Computed values

Within r²SCAN-D4//ωB97X-D3(BJ), the gas-phase dissociative ionization e⁻ + GeMe3(NHMe) → GeMe3 + NHMe⁺ (rearranged) + 2 e⁻ (remark: not checked against measurements) is found to have a thermochemical threshold E_th(0 K) of 9.40 eV.

the gas-phase dissociative electron attachment e⁻ + GeMeI2 → GeMeI⁻ + I was studied in ωB97M-V//ωB97X-D3(BJ) (remark: not checked against measurements), where its thermochemical threshold E_th(0 K) equals 0.08 eV.

Within r²SCAN-D4//ωB97X-D3(BJ), the gas-phase dissociative electron attachment e⁻ + Se2 → Se⁻ + Se (parent molecule: diselenium) (remark: not checked against measurements) is found to have a thermochemical threshold E_th(0 K) of 1.61 eV.

Within PBE0-D3(BJ)//ωB97X-D3(BJ), the electron-induced heterolytic cleavage SnBrI3 → SnBrI2⁺ + I⁻ in the gas phase (remark: not checked against measurements) is found to have a thermochemical threshold E_th(0 K) of 7.19 eV.

the gas-phase dissociative electron attachment e⁻ + SnMeBr → SnMe + Br⁻ was studied in ωB97M-V//ωB97X-D3(BJ) (remark: not checked against measurements), where its thermochemical threshold E_th(0 K) equals 0.13 eV.

Within r²SCAN-D4//ωB97X-D3(BJ), the gas-phase dissociative electron attachment e⁻ + SnCl3(SMe) → SnCl3 + SMe⁻ (remark: not checked against measurements) is found to have a thermochemical threshold E_th(0 K) of 0.87 eV.

the gas-phase ion-pair formation e⁻ + VO(NH2) → VO⁺ + NH2⁻ + e⁻ was studied in PBE0-D3(BJ)//ωB97X-D3(BJ) (remark: not checked against measurements), where its thermochemical threshold E_th(0 K) equals 10.08 eV.

Within PBE0-D3(BJ)//ωB97X-D3(BJ), the gas-phase dissociative ionization e⁻ + InMe(NCO) → InMe + NCO⁺ + 2 e⁻ (remark: not checked against measurements) is found to have a thermochemical threshold E_th(0 K) of 14.37 eV.

the electron-induced heterolytic cleavage MoCl2Br → MoClBr⁺ + Cl⁻ in the gas phase was studied in B2GP-PLYP-D3(BJ)//ωB97X-D3(BJ) (remark: not checked against measurements), where its thermochemical threshold E_th(0 K) equals 8.91 eV.

Within CCSD(T)//ωB97X-D3(BJ), the gas-phase dissociative electron attachment e⁻ + SiMe(OH)3 → Si(OH)3 + CH3⁻ (remark: not checked against measurements) is found to have a thermochemical threshold E_th(0 K) of 4.10 eV.

the gas-phase dissociative electron attachment e⁻ + SiCl2(OMe) → SiCl2 + OCH3⁻ was studied in PBE0-D3(BJ)//ωB97X-D3(BJ) (remark: not checked against measurements), where its thermochemical threshold E_th(0 K) equals 1.62 eV.

the NH2⁻ + GaH fragmentation channel in DEA to gaseous GaH(NH2) was studied in CCSD(T)//ωB97X-D3(BJ) (remark: not checked against measurements), where its thermochemical threshold E_th(0 K) equals 1.44 eV.